- HfZrCSi [Pmc21]: GGA-PBEsol DOS near EF (about ±0.4 eV) 0.287 states/eV per atom
- tetragonal Al [#139]: DFT-LDA DOS near EF (about ±0.4 eV) 0.398 states/eV per atom
- orthorhombic Si2Ta3TiZn2 [#42]: AM05 DOS near EF (about ±0.4 eV) 0.443 states/eV per atom
- trigonal CoNiPt [#156], Cu-for-Ni substitution (CuNi), doped with 25% copper: r²SCAN DOS near EF (about ±0.4 eV) 0.889 states/eV per atom, spin polarisation near the Fermi level -68.60 %, total magnetic moment per cell 10.82 Bohr magnetons, maximum atom-resolved spin moment 2.127 Bohr magnetons
- trigonal NbS2Se2W [#156], Sb-for-Nb substitution (SbNb), 1 in every 4 substituted: SCAN DOS near EF (about ±0.4 eV) 0.235 states/eV per atom
- hexagonal MoN2W [#194], Ti-for-W substitution (TiW), 1 in every 8 substituted: GGA-PBE DOS near EF (about ±0.4 eV) 0.326 states/eV per atom
- tetragonal In6SrZr [#123], Al-for-In substitution (AlIn) (next to 8 In, 2 Sr and 2 Zr), doped with 16.7% aluminum: GGA-PBE DOS near EF (about ±0.4 eV) 0.491 states/eV per atom
- rhombohedral Co3NiSi4 [#146], Al-for-Si substitution (AlSi) (next to 6 Co, 1 Ni and 6 Si), doped with 25% aluminum: r²SCAN (remark: doubtful: the average over energy may be far from the value at the Fermi level itself, and can even change the other way) DOS near EF (about ±0.4 eV) 0.408 states/eV per atom
- orthorhombic NbSi4Ti [#38]: GGA-PBEsol DOS near EF (about ±0.4 eV) 0.397 states/eV per atom
- FeB-type SiTi [#62], Ta-for-Ti substitution (TaTi), doped with 12.5% tantalum: DFT-LDA (remark: doubtful: the average over energy may be far from the value at the Fermi level itself, and can even change the other way) DOS near EF (about ±0.4 eV) 0.430 states/eV per atom
- cubic InPb3Pd12 [#229]: r²SCAN (remark: doubtful) DOS near EF (about ±0.4 eV) 0.379 states/eV per atom
- rhombohedral GeSi5Sn2 [#160], Bi-for-Si substitution (BiSi) (next to 4 Si), 1 in every 20 substituted: LAK DOS near EF (about ±0.4 eV) 0.120 states/eV per atom